First-principles data

clean m-ZrO2(-111), surface Zr atom (bonded to 6 O, and to N of the adsorbate; 1.3 Å below the adsorbate-free surface's top heavy atom) beside intact adsorbed pyridine, areal coverage of 0.75 per square nanometer
functional: r²SCAN+rVV10
minimum Zr–O bond length: 2.08 angstrom
longest Zr-O bond distance: 2.23 angstrom
surface–adsorbate Zr–N bond length: 2.41 angstrom

α-cristobalite SiO2(101) with 4.9 single silanols per nm², Zr atom (in C6H20HfN3O3Zr; bonded to 3 O, and to 2 O of the surface) of the adsorbed product of the step Zr-O-H* + Hf(NMe2)4 → Zr-O-Hf(NMe2)3* + HNMe2 (earlier: ZrCl4 binds at O-H and loses Cl as HCl, then H2O replaces the grafted group's Cl with OH, releasing HCl (three times)), coverage 0.61 per nm²
functional: r²SCAN+rVV10
remark: the product may have lower forms
minimum Zr–O bond length: 1.92 angstrom
longest Zr-O bond distance: 2.06 angstrom
closest Zr–O contact distance to the surface: 1.97 angstrom
distance from Zr to the farthest surface O atom bonded to it: 2.33 angstrom
height above the topmost non-hydrogen atom of the adsorbate-free surface: 1.2 angstrom